DFT results

r2SCAN predicts that the (110) surface of FeRh5Ga4 (P4/mmm) (6.3 Å film) has an average nearest-neighbor distance ⟨d$_{NN}$⟩ of 2.542 Å, a height difference between the highest and lowest nuclei in the film of 4.539 Å and a minimum atomic pair distance r$_{min}$ of 2.492 Å. HSE06 predicts that In3Ga2AlAs6 (P2) has a calculated widest band gap in the vicinity of the Fermi level of 0.905 eV and a calculated occupied-unoccupied gap of 0.905 eV. r2SCAN predicts that Zr4InSiC2 (P-6m2) has a volume per atom of 17.3 Å^3/atom. r²SCAN+SOC predicts that the (11-20) surface plane of rhombohedral RbLi2BiCl6 (R-3) (film thickness 9.9 Å) has a valence band maximum below the vacuum level of 7.31 eV. WC predicts that a CsCl-type VRu(110) slab (6.3 Å thick) has a N(E) within ~0.2 eV of E$_F$ of 1.000 states/eV per atom. PBEsol gives orthorhombic CaLa$_2$Pt$_2$PdSn$_3$ (Amm2) (remark: without LO-TO splitting) a highest-frequency Γ mode without LO–TO splitting of 192 cm^-1. r2SCAN predicts that the (11-20) surface of La2Sc3 (R-3m) (3.4 Å film) has a work function Φ of 2.69 eV. HSE06 predicts that orthorhombic Hf$_5$VAg$_4$ (Cmmm) has a formation energy from the elements of -0.05 eV per atom.